DFT results

We ran DFT-r2SCAN on Ag2 Fe2 O5 S2 Sr3 [I4/mmm] and found that its shortest Fe–O distance is 1.87 Å, its shortest Sr–O distance is 2.53 Å and its shortest Ag–S distance is 2.69 Å.